Simulation summary

DFT-r2SCAN run on glassy ZrO2–HfO2–Y2O3 (58.4 mol% ZrO2, 29.2 mol% HfO2, 12.4 mol% Y2O3) (remark: a learned potential made the glass) finished: ε_s = 22.376
DFT-r2SCAN run on glassy O63.64La18.18Hf18.18, Nb atom occupying a Hf site, site-averaged value, E_F = E_v, elemental references Nb (A2, bcc) and Hf (A3, hcp) (remark: the same calculation in HSE06 failed its lab check; a learned potential made the glass) finished: formation energy in charge state +1 = -0.02 eV, formation energy in charge state 0 = 3.19 eV, formation energy in charge state -1 = 6.90 eV
DFT-HSE06 run on amorphous Ga2O3, Sb on Ga's site, mean over sites (remark: this method failed its lab check; a learned potential made the glass) finished: transition level ε(+/2+) measured from the VBM = 2.99 eV, transition level ε(+/2+) measured down from the CBM = 0.76 eV, transition level ε(0/+) measured from the VBM = 2.25 eV, transition level ε(0/+) measured down from the CBM = 1.50 eV, transition level ε(0/2+) measured from the VBM = 2.62 eV, transition level ε(0/2+) measured down from the CBM = 1.13 eV
r2SCAN+rVV10 run on glassy SiO2–K2O–Na2O (66.7 mol% SiO2, 19.3 mol% K2O, 14 mol% Na2O) (remark: a learned potential made the glass) finished: harmonic vibrational heat capacity per unit mass at 500 K = 0.939 J/(g K), harmonic vibrational heat capacity per unit mass at 600 K = 0.983 J/(g K)
DFT-HSE06 run on glassy La0.36Si0.36Mg0.22Ti0.06O1.1N0.33 (remark: a learned potential made the glass) finished: theoretical bandgap energy with band tails included = 3.922 eV
r2SCAN+rVV10 run on glassy H42Si58 (1.881 g/cm3) (remark: a learned potential made the glass) finished: harmonic vibrational heat capacity per unit mass at 500 K = 1.13 J/(g K), harmonic vibrational heat capacity per unit mass at 600 K = 1.19 J/(g K)
a learned potential run on glassy Ge28Si9Se63 (at.%) finished: mass per unit volume = 3.927 g/cm3, atomic number density = 32.571 atoms/nm³, average number of nearest neighbors per atom = 2.729
r2SCAN+rVV10 run on glassy ZrO2–La2O3–Al2O3–Nb2O5 (54 mol% ZrO2, 22.6 mol% La2O3, 18.2 mol% Al2O3, 5.1 mol% Nb2O5) (remark: a learned potential made the glass; this method failed its lab check; its conductivities tend to be low) finished: harmonic Allen-Feldman heat conductivity at 300 K = 0.837 W m-1 K-1, thermal diffusivity (300 K) = 0.362 mm²/s